Computed values

Q: What does r2SCAN+rVV10 give for a 5-atom Au cluster on monolayer MoTe2 (lowest flat-lying form) (remark: the program warned about an electronic state; the flat form isn't level)?
A: The shortest Au-Au distance within the cluster is 2.63 Å, the shortest distance to a surface Te atom is 2.66 Å, the net Bader charge on the cluster is -0.57 e, the net Hirshfeld spin moment on the cluster is 0.6 μB and the adhesion energy against the free cluster frozen in this shape (positive if bound) is 3.15 eV.